1. Mg2Ni10As3P [C2], -1.5% biaxial strain in the (010) plane: WC N(E) within ~0.4 eV of EF 0.622 states/eV per atom
2. Ni3Co3Ge2Si4 [#6], [100]–[010] shear strain: +2.25%: BEEF-vdW N(E) within ~0.4 eV of EF 0.524 states/eV per atom
3. Sn3Ca2Sr2GeN4 [#6]: rev-vdW-DF2 N(E) within ~0.4 eV of EF 0.202 states/eV per atom
4. CoMn7B4 [Amm2]: r2SCAN meta-GGA (remark: doubtful) N(E) within ~0.4 eV of EF 0.685 states/eV per atom, spin polarisation of the electronic states near the Fermi level 5.76 %, largest local magnetic moment (spin contribution) 2.619 μB
5. Fe6TiGe4Si2 [#191], -1.5% strain applied along the [1-100] axis: HSE06 hybrid DFT (remark: doubtful: the run may have ended in a false, metastable or unconverged electronic or spin state) N(E) within ~0.4 eV of EF 0.318 states/eV per atom, largest local magnetic moment (spin contribution) 2.628 μB
6. NiPt3Si8 [Pm-3m]: AM05 N(E) within ~0.4 eV of EF 0.312 states/eV per atom
7. ordered PtSe1.8Te0.2 [#8], -3.6% strain applied along the [001] axis: DFT-LDA N(E) within ~0.4 eV of EF 0.299 states/eV per atom
8. PdNiCo6 [#6], Pm-ordered, unlike-pair fraction 67%: DFT (PBEsol) N(E) within ~0.4 eV of EF 0.986 states/eV per atom, spin polarisation of the electronic states near the Fermi level -59.78 %, largest local magnetic moment (spin contribution) 1.748 μB, ΔE relative to the Pmm2 configuration -2.367 meV per atom